Computed values

NaLiBi₂Te₄ (#119), superlattice period 1 + 1; r2SCAN+rVV10 (remark: doubtful); hole mass (harmonic mean over directions) 0.605 m_e
tetragonal perovskite lead(II) titanate; GW (G0W0@PBE); calculated band gap 3.79 eV
TaWC₂ (#156); LDA; density of states within about 0.4 eV of the Fermi level 0.603 states/eV per atom
MgNb₃ (#223); PBE+SOC (remark: doubtful: the average over energy may be far from the value at the Fermi level itself, and can even change the other way); density of states within about 0.4 eV of the Fermi level 1.365 states/eV per atom